DFT results

Calculations on a neutral F interstitial in AsS (space group C2/m) (36-atom cell) with HSE06+D3(BJ) yield a density of states within about 0.4 eV of the Fermi energy of 0.084 states/eV per atom.

With SOGGA, we obtain for a Ti-on-Mo substitution (next to 7 Mo, 6 Nb and 1 V) in NbVMo$_3$ (space group No. 15) (1 in 18) a density of states within about 0.4 eV of the Fermi energy of 0.735 states/eV per atom.

With DFT-PBEsol, we obtain for Yb substituting for Ca (site 1 of 2) in Ca2InGaN2 (space group P4mm) (1 in 8) (remark: doubtful: a missing or small moment may come from starting with too little spin, or none) a density of states within about 0.4 eV of the Fermi energy of 0.697 states/eV per atom.

With DFT-PBEsol, we obtain for Ga substituting for Zn in LaAu4ZnAl2 (space group R-3m) (1 in 4) a density of states within about 0.4 eV of the Fermi energy of 0.400 states/eV per atom.

Calculations on a Se-on-As substitution in Sc$_4$PAsSb$_2$ (space group No. 10) (1 in 4) with DFT (LDA) yield a density of states within about 0.4 eV of the Fermi energy of 0.261 states/eV per atom.

With r2SCAN+SOC, we obtain for a neutral Si-on-Ge antisite in VW$_2$GeSi$_5$ (space group No. 107) (36-atom cell) a density of states within about 0.4 eV of the Fermi energy of 0.246 states/eV per atom.

With OFR2, we obtain for a neutral Si vacancy defect (site 1 of 3) in VRu$_4$Si$_3$ (space group No. 123) (32-atom cell) a density of states within about 0.4 eV of the Fermi energy of 0.353 states/eV per atom, a net spin magnetisation per cell of 0.000 μ_B and a maximum local spin moment of 0.000 μ_B.

Calculations on a Zn-on-Si substitution (next to 6 Hf and 2 Si) in HfSi$_2$ (space group No. 15) (1 in 20) with DFT-r2SCAN yield a density of states within about 0.4 eV of the Fermi energy of 0.196 states/eV per atom.

With HISS, we obtain for Pb substituting for Ti (next to 3 C and 1 N) in Ti8C3N2 (space group C2/m) (1 in 16) a density of states within about 0.4 eV of the Fermi energy of 0.377 states/eV per atom.

Calculations on a Co-on-Rh substitution in RhCu$_2$In (space group No. 123) (1 in 8) with DFT-HSE06 yield a density of states within about 0.4 eV of the Fermi energy of 0.205 states/eV per atom.

With vdW-DF3-opt1, we obtain for an Ir-on-Pt substitution (next to 8 Cu and 4 Mo) in Mo$_3$Pt$_2$Cu$_3$ (space group No. 115) (1 in 8) a density of states within about 0.4 eV of the Fermi energy of 0.684 states/eV per atom.

Calculations on a neutral Pt vacancy defect in La$_2$YPt$_2$ (space group No. 127) (30-atom cell) with r2SCAN+SOC yield a density of states within about 0.4 eV of the Fermi energy of 0.932 states/eV per atom.

Calculations on Hf3ZrC2S2 (space group P3m1) with DFT-r2SCAN yield a density of states within about 0.4 eV of the Fermi energy of 0.198 states/eV per atom.

With DFT (LDA), we obtain for a neutral Co vacancy defect (next to 2 Al, 6 Co and 4 Ti) in Ti$_2$Co$_3$Al$_3$ (space group No. 99) (32-atom cell) a density of states within about 0.4 eV of the Fermi energy of 0.697 states/eV per atom.

With r2SCAN-L, we obtain for SrLaRh$_2$N$_2$ (space group No. 115) a density of states within about 0.4 eV of the Fermi energy of 0.389 states/eV per atom.

Calculations on CaMgSn (space group Pnma) with DFT-PBEsol yield a density of states within about 0.4 eV of the Fermi energy of 0.198 states/eV per atom.

Calculations on a neutral Sn vacancy (4-fold site) in Sr2Cu4GaSn3 (space group P-4m2) (30-atom cell) with DFT-PBEsol yield a density of states within about 0.4 eV of the Fermi energy of 0.453 states/eV per atom.

With DFT-HSE06, we obtain for HfNbCSn (space group No. 164) a density of states within about 0.4 eV of the Fermi energy of 0.297 states/eV per atom.

With r2SCAN+rVV10, we obtain for an Ir-on-Si substitution in 1T-SiTe$_2$ (1 in 9) a density of states within about 0.4 eV of the Fermi energy of 0.356 states/eV per atom.

With DFT (LDA), we obtain for a Ca-on-Mg substitution (2-fold site) in BaMg$_5$Au$_2$ (space group No. 71) (1 in 20) a density of states within about 0.4 eV of the Fermi energy of 0.553 states/eV per atom.

Calculations on CaPt4Ge2 (space group P42/mnm) with rev-vdW-DF2 yield a density of states within about 0.4 eV of the Fermi energy of 0.418 states/eV per atom.

With DFT-r2SCAN, we obtain for a neutral C self-interstitial in Zr$_4$SiC$_2$ (space group No. 11) (28-atom cell) a density of states within about 0.4 eV of the Fermi energy of 0.415 states/eV per atom.

With mBEEF, we obtain for Zn substituting for Ga in Sr2Au3Ga (space group Pmm2) (1 in 4) a density of states within about 0.4 eV of the Fermi energy of 0.496 states/eV per atom.

Calculations on a Cu-on-Ti substitution in L12 TiPd$_3$ (1 in 8) with DFT-r2SCAN yield a density of states within about 0.4 eV of the Fermi energy of 0.405 states/eV per atom.

With DFT-PBEsol, we obtain for a Ga-on-Si substitution in Ti$_3$FeAl$_3$Si$_2$ (space group No. 157) (1 in 6) a density of states within about 0.4 eV of the Fermi energy of 0.727 states/eV per atom.

With DFT-PBEsol, we obtain for a Cu-on-Pd substitution in half-Heusler DyPdBi (1 in 8) (remark: doubtful: the cells may be in different spin or electronic states, so their differences needn't come from the stated change) a density of states within about 0.4 eV of the Fermi energy of 1.734 states/eV per atom, a net spin magnetisation per cell of 37.97 μ_B and a maximum local spin moment of 4.703 μ_B.

Calculations on a vanadium-on-Sn substitution in a sheet of TiSn$_2$S$_6$ (25% V) with DFT-PBEsol (remark: doubtful: the moment doesn't fit the electron count, so bands are partly filled on this k-mesh) yield a density of states within about 0.4 eV of the Fermi energy of 0.313 states/eV per atom, a spin polarisation of the electronic states near the Fermi level of 41.66 %, a net spin magnetisation per cell of 0.886 μ_B and a maximum local spin moment of 0.715 μ_B.

With DFT (LDA), we obtain for a neutral Ba vacancy (site 1 of 2) in LiBa3Ta2O9 (space group P-3m1) (30-atom cell) a density of states within about 0.4 eV of the Fermi energy of 0.768 states/eV per atom.

With r2SCAN+SOC, we obtain for Y$_2$Pd$_5$Si$_2$ (space group No. 123) a density of states within about 0.4 eV of the Fermi energy of 0.325 states/eV per atom.

With DFT-PBEsol, we obtain for NiAs-type SnCu a density of states within about 0.4 eV of the Fermi energy of 0.314 states/eV per atom.

Calculations on a P-on-N substitution (site 2 of 4) in ZrTi$_2$N$_3$ (space group No. 164) (1 in 24) with DFT-r2SCAN yield a density of states within about 0.4 eV of the Fermi energy of 0.382 states/eV per atom.

Calculations on Ti substituting for V (8-fold site) in V5B2C (space group I4/mcm) (5% Ti) with DFT-r2SCAN yield a density of states within about 0.4 eV of the Fermi energy of 0.488 states/eV per atom.